crystal & symmetry & theory & remark & top zone-centre optical mode [cm⁻¹] \\
\hline
YSc7N8 & R-3m & SevenNet-0 (machine-learned potential) & without LO-TO splitting & 646 \\